DFT results

PdNi₃Si₄ in Pm, no. 6 by LDA -> DOS near EF (about ±0.2 eV) 0.276 states/eV per atom
ordered TaGe₀.₅Si₁.₅ in Amm2, no. 38, same cell size and shape as W₂GeSi₃ by PW91 -> DOS near EF (about ±0.2 eV) 0.275 states/eV per atom
Ag₂AuSn in P3m1, no. 156, +0.5% (0001) biaxial strain by LDA (remark: doubtful) -> DOS near EF (about ±0.2 eV) 0.308 states/eV per atom
MoGaAs in I4mm, no. 107 by PBE -> DOS near EF (about ±0.2 eV) 0.216 states/eV per atom, ⟨vF⟩ 3.575 10⁵ m/s
NbMoS₃Se in P3m1, no. 156, pressure: 0.5 GPa by r2SCAN+D3(BJ) -> DOS near EF (about ±0.2 eV) 0.436 states/eV per atom
CuGe2SnTe5 in P3m1 by PBE -> DOS near EF (about ±0.2 eV) 0.606 states/eV per atom
In₂GaPAs₂ in Immm, no. 71 by LDA -> DOS near EF (about ±0.2 eV) 0.530 states/eV per atom
W2CSi in R-3m by SCAN -> DOS near EF (about ±0.2 eV) 0.517 states/eV per atom, ⟨vF⟩ 5.339 10⁵ m/s
TaWMo₂C₄ in P6̄m2, no. 187 by AM05 -> DOS near EF (about ±0.2 eV) 0.302 states/eV per atom
ordered Zr₀.₂₅Hf₀.₇₅Si in Pmm2, no. 25 by r2SCAN -> DOS near EF (about ±0.2 eV) 0.406 states/eV per atom
NiAs-type molybdenum mononitride by vdW-DF-cx -> DOS near EF (about ±0.2 eV) 0.467 states/eV per atom, ⟨vF⟩ 6.958 10⁵ m/s
α-tantalum by PBE -> DOS near EF (about ±0.2 eV) 1.354 states/eV per atom, ⟨vF⟩ 5.845 10⁵ m/s
Ti2NbN3 in I4/mmm, +0.75% biaxial strain in the (001) plane by optB88-vdW -> DOS near EF (about ±0.2 eV) 0.453 states/eV per atom
ZrWN in P3m1, on the lattice of ZrWC by LDA -> DOS near EF (about ±0.2 eV) 0.405 states/eV per atom, ⟨vF⟩ 5.595 10⁵ m/s
PtNi₃GeSi₃ in Pm, no. 6, (001) biaxial strain, ε∥ = +1.6%, ε⊥ = 0 by r2SCAN -> DOS near EF (about ±0.2 eV) 0.306 states/eV per atom
In₂CN in P4/mmm, no. 123, same cell size and shape as Zr₂CN by LDA -> DOS near EF (about ±0.2 eV) 0.396 states/eV per atom, ⟨vF⟩ 5.741 10⁵ m/s
TaMoSe₄, free-standing 2D crystal by LDA -> DOS near EF (about ±0.2 eV) 0.592 states/eV per atom
tetrairon nitride in Pm3̄m, no. 221, ferromagnetic order by WC -> DOS near EF (about ±0.2 eV) 1.196 states/eV per atom, spin polarisation of the electronic states near the Fermi level -35.45 %, largest local spin magnetic moment μ_spin 2.832 Bohr magnetons [lab value: Fe4N (fcc, Pm-3m): ordered moment = 2.98 μB (for Fe, 300 K, one of two Fe sublattices)]
Hf2ZrNiSi4 in Pm, +1% uniaxial strain along [010] by PBEsol -> DOS near EF (about ±0.2 eV) 0.488 states/eV per atom, E_strain 0.682 meV atom⁻¹, uniaxial normal stress (compression negative) 1.187 GPa
NaGaSeTe in P4/mmm, no. 123, same cell size and shape as CuGaSeTe by PBE -> DOS near EF (about ±0.2 eV) 0.538 states/eV per atom, ⟨vF⟩ 3.868 10⁵ m/s
ZrWN₂ in P3̄m1, no. 164 by revTPSS -> DOS near EF (about ±0.2 eV) 0.271 states/eV per atom, ⟨vF⟩ 3.989 10⁵ m/s
alpha-titanium by LDA -> DOS near EF (about ±0.2 eV) 1.066 states/eV per atom, ⟨vF⟩ 2.733 10⁵ m/s, relative energy E_rel (reference: P6/mmm structure) 24.03 meV atom⁻¹
TaWC₂ in P4/mmm, no. 123, +3.6% (100) biaxial strain by PBE -> DOS near EF (about ±0.2 eV) 0.456 states/eV per atom, ⟨vF⟩ 7.318 10⁵ m/s, average in-plane stress (tensile positive) 20.95 GPa
CrNiTe2 in P-3m1, +3% uniaxial strain along [11-20] by PBE -> DOS near EF (about ±0.2 eV) 0.671 states/eV per atom, ⟨vF⟩ 3.833 10⁵ m/s, spin polarisation of the electronic states near the Fermi level 31.83 %, largest local spin magnetic moment μ_spin 2.681 Bohr magnetons, E_strain 4.311 meV atom⁻¹, uniaxial normal stress (compression negative) 2.026 GPa
Fe3Co in P4/mmm by r2SCAN -> DOS near EF (about ±0.2 eV) 0.365 states/eV per atom, ⟨vF⟩ 5.611 10⁵ m/s, spin polarisation of the electronic states near the Fermi level -29.12 %, largest local spin magnetic moment μ_spin 2.804 Bohr magnetons
Ca2Ge in P63/mmc by PBEsol -> DOS near EF (about ±0.2 eV) 0.089 states/eV per atom
GaGeSbTe₄ in I4̄m2, no. 119 by PBE -> DOS near EF (about ±0.2 eV) 0.585 states/eV per atom
ordered Sn₀.₆₂₅Ge₀.₁₂₅Si₀.₂₅ in Cm, no. 8 by r2SCAN -> DOS near EF (about ±0.2 eV) 0.013 states/eV per atom
MnRu2Si in Fm-3m, on the lattice of MnFe2Si by PBE -> DOS near EF (about ±0.2 eV) 0.527 states/eV per atom, ⟨vF⟩ 3.551 10⁵ m/s, spin polarisation of the electronic states near the Fermi level 77.96 %, largest local spin magnetic moment μ_spin 2.450 Bohr magnetons
PtSi in P213 by rSCAN -> DOS near EF (about ±0.2 eV) 0.209 states/eV per atom
TaWCo₆ in P6̄m2, no. 187 by PBEsol -> DOS near EF (about ±0.2 eV) 0.959 states/eV per atom
BiSn in Fm3̄m, no. 225, uniaxially strained by +1% along [110] by PBE+D3(BJ) (remark: doubtful: the k-mesh, or the interpolation on it, may be too coarse) -> DOS near EF (about ±0.2 eV) 0.574 states/eV per atom, ⟨vF⟩ 12.87 10⁵ m/s